Formula  Case  Theory  Remark  Theoretical energy band gap [eV]
brookite TiO2 with 4 Al for Ti and 4 Ta for Ti in 8 formula units  lowest arrangement found, stress-free, space group Pca21  HSE06 on r2SCAN+rVV10 geometries  not checked against measurements; the brookite cell's phonons weren't tested  5.59